- ScCsSTe [R3m]: r²SCAN (remark: without LO-TO splitting) highest optical phonon frequency at Γ 282 cm^-1
- Mg2C [Fm-3m], +2.25% biaxial strain in the (110) plane: r²SCAN (remark: without LO-TO splitting) highest optical phonon frequency at Γ 417 cm^-1